First-principles data

r²SCAN gives monoclinic Ge7SSe2Te4 in Cm a calculated widest DOS gap near the Fermi level E_F of 0.452 eV and a calculated HOMO-LUMO energy gap ΔE_HL of 0.452 eV.